Computed values

Calculations on CO adsorbate on fluorinated MgO(111), σ(bridging F) = 13.1 nm⁻² (associative (non-dissociative) adsorption at 1.09 nm⁻²) with r2SCAN+rVV10 yield a shortest nonbonded C···Mg distance between adsorbate C and surface Mg of 3.79 Å and a largest-magnitude change in C-O bond length on adsorption (signed) of 0.000 Å.